DFT (PBEsol) predicts that Au4Pd3 (space group I4/mmm, No. 139) has a compression modulus of 187 GPa.
PET-OMAD-S (machine-learned potential) predicts that HfTiC2 (space group Pmmn, No. 59) has a compression modulus of 244 GPa.
DFT (PBEsol) predicts that Ba2Al3GaTe8 (space group P-42m, No. 111) has a compression modulus of 25 GPa.
DFT (PBEsol) predicts that ScPtZn (space group I4mm, No. 107) has a compression modulus of 135 GPa.
DFT (PBEsol) gives Sr2ScO3H (space group I4mm, No. 107) a compression modulus of 98 GPa.
DFT (PBEsol) predicts that MoRu (space group Pmmn, No. 59) has a compression modulus of 296 GPa.
DFT (PBEsol) predicts that TaW3Mo4 (space group Pmmm) has a compression modulus of 288 GPa.
HSE06 hybrid DFT gives AuSbAs (space group P3m1) a compression modulus of 87 GPa.
PET-MAD-S 1.6 (machine-learned potential) gives Mg4HfAg (space group P4/mmm, No. 123) a compression modulus of 53 GPa.
PET-MAD-S 1.6 (machine-learned potential) predicts that WPd2Ag (space group P4/mmm, No. 123) has a compression modulus of 160 GPa.
HSE06 hybrid DFT predicts that BaNiBr6 (space group R-3m, No. 166) has a compression modulus of 10 GPa.
DFT (PBEsol) gives CsNbS2 (space group P-6m2, No. 187) a compression modulus of 76 GPa.
DFT (PBEsol) predicts that TlMgScI2Br4 (space group C2) has a compression modulus of 17 GPa.
HSE06 hybrid DFT predicts that Y3RhZn2 (space group P4/mmm, No. 123) has a compression modulus of 73 GPa.
DFT (PBEsol) gives CdPtNiZn (space group I-4m2, No. 119) a compression modulus of 166 GPa.
DFT (PBEsol) gives MnPt3Ga2 (space group P-3m1, No. 164) (remark: not the ground state) a compression modulus of 189 GPa.
MACE-MPA-0 (machine-learned potential) gives CaHfCu4Al2 (space group P-6m2, No. 187) a compression modulus of 75 GPa.
DFT (PBEsol) gives In2BNAs2 (space group P3m1, No. 156) a compression modulus of 81 GPa.
DFT (PBEsol) gives Ba3SrZnCd (space group Amm2) a compression modulus of 17 GPa.
DFT (PBEsol) predicts that Ge2MgS2Te (space group P3m1, No. 156) has a compression modulus of 52 GPa.
PET-OMAD-S (machine-learned potential) gives Nb4CN (space group I-4m2, No. 119) a compression modulus of 196 GPa.
HSE06 hybrid DFT gives SbTlF6 (space group R-3, No. 148) a compression modulus of 4 GPa.
DFT (PBEsol) predicts that ZrTaRu2 (space group Fm-3m, No. 225) has a compression modulus of 235 GPa.
SevenNet-0 (machine-learned potential) predicts that CsInBr3 (space group Imm2, No. 44) has a compression modulus of 4 GPa.